- AuAsO4 (I-4), (100) surface, 15.1 Å film: HSE E_vac − E_VBM 9.08 eV
- Al4 As3 In1 Sb2 (Cm, monoclinic), (010) face, 8.4 Å film: PET-OMat-S+D3(BJ) (machine-learned potential) surface energy σ 0.77 J m⁻²
- Bi1 Cu3 S4 (Pmn2_1, orthorhombic), tin-for-bismuth substitution, 1 in 4: HSE near-Fermi-level density of states (DOS, window half-width ≈ 0.4 eV) 0.430 states/eV per atom
- MgScPt (Pnma), (001) surface, 8.3 Å film: HISS theoretical E_gap 0.00 eV
- Mo1 Rh2 Zn1 (P4/mmm, tetragonal), neutral molybdenum on the zinc site, 32-atom cell: GGA-PBEsol near-Fermi-level density of states (DOS, window half-width ≈ 0.4 eV) 0.548 states/eV per atom
- Fe1 Ni1 Pd2 (P2/m, monoclinic), neutral nickel on the palladium site (next to 4 Fe, 2 Ni and 6 Pd), 32-atom cell, from the pure elements: GGA-PBEsol energy of formation 0.07 eV
- Zn2Cr3GaSe8 (R-3m), neutral Ga interstitial, 28-atom cell: PBEsol+DMFT (remark: not the ground state) largest screened d-shell local moment in the paramagnetic phase 3.494 μ_B, highest instantaneous on-site magnetic moment of the d electrons 3.668 μ_B
- L10 AuCu, vanadium-for-copper substitution, 1 in 16: r2SCAN+rVV10 energy of substitution 0.29 eV
- ordered GaP0.5Sb0.5 (I-42d, tetragonal), (110) face, 8.2 Å film: r2SCAN+D3(BJ) E_vac − E_VBM 5.11 eV
- ordered ZnSe0.125Te0.875 (P3m1, trigonal), neutral zinc vacancy (site 3 of 8), 48-atom cell: DFT-LDA (remark: doubtful) theoretical maximum gap around the Fermi energy 0.551 eV
- Mo1 V11 (Immm, orthorhombic), (001) face, 12.6 Å film: GGA-PBEsol electron work function 4.85 eV
- NiTa2O6 (P42/mnm), (100) surface, 9.5 Å film: HSE (remark: doubtful) theoretical E_gap 4.17 eV
- Ga2Al5N7 (C2/m): GGA-PBEsol volume per atom 8.6 A^3/atom
- B5 N3 P2 (Imm2, orthorhombic), neutral boron on the phosphorus site, 70-atom cell: r2SCAN+D3(BJ) theoretical maximum gap around the Fermi energy 0.773 eV, theoretical ε(lowest unoccupied) − ε(highest occupied) 0.773 eV
- alpha-CV2, (110) face, 3.5 Å film: DFT-LDA near-Fermi-level density of states (DOS, window half-width ≈ 0.2 eV) 0.915 states/eV per atom
- BaAu2 (I41/amd): EV93 theoretical E_gap 0.00 eV
- HfPd5Al (P4/mmm), Au substituting for Pd (12-fold site), 1 in 20: r2SCAN+rVV10 energy of substitution 0.33 eV
- Ag2 Ge1 Mg1 O4 (I-4, tetragonal): HSE theoretical E_gap 1.87 eV
- O1 Zn1 (I4/m, tetragonal), (110) face, 17.4 Å film: GGA-PBEsol electron affinity 4.63 eV; vs experiment: O1 Zn1 (phase not stated): electron affinity = 4.1 eV (from conduction band level relative to vacuum)
- Ca2 Cu1 O3 (Immm, orthorhombic), selenium-for-copper substitution, 1 in 5: HISS near-Fermi-level density of states (DOS, window half-width ≈ 0.4 eV) 0.056 states/eV per atom
- ordered Sn0.2Si0.8 (Imma, orthorhombic), neutral silicon vacancy (site 4 of 4), 50-atom cell: r2SCAN+rVV10 theoretical ε(lowest unoccupied) − ε(highest occupied) 0.000 eV
- Hg4 Te7 Zn3 (Cm, monoclinic), neutral tellurium vacancy (site 2 of 7), 42-atom cell, from the pure elements: r2SCAN+D3(BJ)-ATM energy of formation 1.92 eV
- A15 W, substitutional nickel (12-fold site), 1 in 32: GGA-PBEsol near-Fermi-level density of states (DOS, window half-width ≈ 0.4 eV) 0.478 states/eV per atom
- Se6 Sn2 Zr1 (P-3m1, trigonal), antimony-for-selenium substitution (site 3 of 3), 1 in 24: DFT-LDA (remark: doubtful) total spin magnetic moment of the cell 0.000 μ_B, largest atomic spin magnetic moment 0.000 μ_B